Computed values

α-AlPO4 by r2SCANh => calculated band-gap energy 7.3 eV [measured: AlPO4 (phase not stated): optical gap 8.1 eV]
GePbCSn in #156 by WC => calculated band-gap energy 0.0 eV
ordered Mg2SbBr0.5Cl0.5 in #10, constrained to the Mg4As2BrCl lattice by DFT (PBE) => calculated band-gap energy 0.0 eV
In2GaN2As in #156 by PBE+D3(BJ) => calculated band-gap energy 0.0 eV